compound	case	functional	remark	segregation energy at the most stable site, relative to the most stable site in bulk Mo (negative = bound) [eV]
magnesium at a Σ5 (001) twist boundary in body-centered cubic molybdenum	solute coverage of 1.01 nm⁻²	RPBE	the same calculation in r2SCAN missed its lab check	-0.31